DFT results

SnPbGe2 [Pmn21, orthorhombic] by PBEsol => atomic volume 29.8 Å³/atom
MnAl2Ge [Cmcm], +3% biaxial strain in the (010) plane, other dimensions held by PET-OMat-S (machine-learned potential) => E_strain 20.36 meV per atom, average in-plane stress (tensile positive) 6.811 GPa
Fe3Al2Si [P-3m1, trigonal] by PBEsol (remark: without LO-TO splitting) => top zone-centre optical mode 407 cm⁻¹
C11H8BrN3O [P-1, triclinic] by r2SCAN+D3(BJ) (remark: doubtful) => directionally averaged hole effective mass (harmonic mean) 2.495 m0
HfV2In [P4/mmm, tetragonal], on the lattice of HfZr2In by PBEsol => compression modulus 25 GPa
Ba2SrWO6 [C2/m, monoclinic], +0.75% biaxial strain in the (010) plane by LDA => E_strain 1.188 meV per atom, average in-plane stress (tensile positive) 1.646 GPa
ZnMoN2 [P-3m1] by LDA => D(E) averaged from about 0.4 eV below to about 0.4 eV above EF 0.341 states/eV per atom
PtNO2F6 [Cmmm] by revTPSS => magnetic moment 0.10 Bohr magnetons per atom
Sc2PdSb3 [P-4m2, tetragonal], -1.5% biaxial strain in the (001) plane by SCAN => calculated energy gap 0.00 eV
Ca3GeO5 [P-43m, cubic] by vdW-DF2 => atomic volume 15.3 Å³/atom
Hg4Cu3 [I4/mmm, tetragonal] by optPBE-vdW => calculated energy gap 0.00 eV
Ta2WAl [P4/mmm, tetragonal] by optPBE-vdW => ΔEf -0.11 eV atom⁻¹